Formula & Space group & Method & Average volume per atom [Å^3/atom] \\
\hline
AgIn & P-6m2 & DFT (PBE) & 21.4 \\